First-principles data

[hybrid DFT (HSE06)] Ag5Zn3La2 (space group C2, monoclinic) (remark: doubtful: it includes the strain energy of another functional's geometry): energy of mixing ΔE_mix (reference states: LaZn4 and LaAg4, both in space group Cmcm) = 7.183 meV/atom